| compound | symmetry | case | method | remark | result |
|---|---|---|---|---|---|
| ScNbSi | P4/nmm | - | PET-OMAD-S (machine-learned potential) | - | c11 111.3 GPa; c12 138.6 GPa; c13 71.36 GPa; c33 220.7 GPa; c44 62.67 GPa |
| La3IrPt | C2/m | - | r²SCAN | - | volume 31 Å3/atom |
| WO2Cl2 (tungsten(VI) dichloride dioxide) | Cc | 2D form, number of layers: 3 | r²SCAN | - | ionization potential (IP) 8.3 eV |
| Sr2CaGa2Ge2 | Immm | - | PET-OMat-S (machine-learned potential) | without LO-TO splitting | maximum zone-center phonon frequency (no LO-TO splitting) 261 cm⁻¹ |
| CdC4N2H4Cl2 | C2/m | - | HSE06 | - | calculated band gap 4.0 eV |
| BaAgVTe3 | P21/m | (001) surface, 9.5 Å film | HISS | doubtful | calculated band gap 1.0 eV |
| ZnO | P3m1 | Ag substituting for Zn, 1 in 18 | optB88-vdW | - | cell spin magnetic moment 0.997 Bohr magnetons; largest single-site spin moment (m_max) 0.272 Bohr magnetons |
| InGaTe3 | P21/c | (001) surface, 22.1 Å film | r²SCAN | - | electron affinity 4.3 eV |
| (11-20)-oriented BaPd2Ga surface | R-3m | 8.8 Å slab | PBEsol | - | WF 3.3 eV |
| TiIr | - | (010) film, about 8 Å thick ({110} on the underlying tetragonal axes), with Pt for the outermost Ir | LDA | - | DOS within ~0.2 eV of EF 1.289 states/eV per atom |
| CaCu2As2 | P4/nmm | (100) surface, 8.2 Å film | HSEsol | - | calculated band gap 0.0 eV |
| (11-20)-oriented Rb4SSe surface | R-3m | 11.0 Å slab | PET-MAD-S 1.6 (machine-learned potential) | - | E_surf 0.3 J/m² |
| MgTi2O4 | I41/amd | substitutional manganese on the titanium site (Mn(Ti)), 1/8 substitution | r²SCAN | - | substitution energy 1.7 eV |
| V15Al | Pm-3m | neutral V vacancy (site 2 of 4), 32-atom cell | r²SCAN | - | DOS within ~0.4 eV of EF 1.282 states/eV per atom |
| LaPdGa5 | P4/mmm | neutral interstitial carbon (C(i)), pure-element reservoirs, 28-atom supercell | OFR2 | doubtful: it includes the strain energy of another functional's geometry | E_f 1.0 eV |
| IrCuZn6 | Pmm2 | substitutional nickel on the copper site (Ni(Cu)), 1/4 substitution | r²SCAN+SOC | - | DOS within ~0.4 eV of EF 0.291 states/eV per atom |